Calculated properties

Q: What does PBEsol give for C occupying an interstitial site at the coincidence-site-lattice (CSL) interface of tetragonal MoSi2(110) and WC-structured TaN(0001) with N termination (Γ = 1/0.71 atoms/nm², 4:9 interface supercell, twisted by 0.1°, TaN lattice strained 2.8% and 2.5%) (remark: the same calculation in r2SCAN missed its lab check; an idealized interface, with no sites tried inside the TaN; the fracture surfaces are metastable)?
A: The Rice-Wang change in cleavage work per impurity atom (negative when embrittling), impurity left on the MoSi2 side of the cleaved interface is -0.92 eV.

Task: estimate the RPBE result for Ti on the Si site at the coincidence interface between tetragonal WSi2(110) and Ta-terminated TaN(0001) in the WC structure (Γ = 1/0.71 atoms/nm², 4:9 interface supercell, twisted by 0.2°, TaN lattice strained 3.1% and 2.3%) (remark: the same calculation in r2SCAN missed its lab check; an idealized interface, with no sites tried inside the TaN; the conductor would break within itself first).
Answer: Rice-Wang change in cleavage work per impurity atom (negative when embrittling), impurity left on the WSi2 side of the cleaved interface -0.54 eV